Simulation summary

With r²SCAN+rVV10, we obtain for the etch step H2O2(g) → H2O (near the surface, with no covalent bond to it) + O (on the site's neighbour Si and a further Si), with the surface's Si-Si and P-Si parted (the first reaction of H2O2 near the Si-Si back bond of (*Si)2(*SiH)SiH; doped with P; P in place of a subsurface Si, two bonds from the site) on H/Si(100)-(2×1) with H-Si-Si-H dimers (1.18 nm² cell) (remark: a state is metallic, and so sensitive to the k-mesh) a Δμ_z per cell (TS − initial surface, z pointing out of the surface) of -0.19 e Å and a Hirshfeld atomic charge q(Si) of the reacting atom at the TS of 0.05 e.
Calculations on the etch step (*Ge)SiCl3 + HF(g) + H2O(g) → *GeH + H2O(g) + SiCl3F(g) (HF breaking the last Si-Ge back bond, with H2O as the proton's relay) on H-terminated Ge(111) (one H per surface Ge atom) (1.25 nm² cell) with r²SCAN+rVV10 yield an outward dipole difference per cell, μ_final − μ_initial, between the surfaces after and before the step, with any gaseous product desorbed of 0.19 e Å.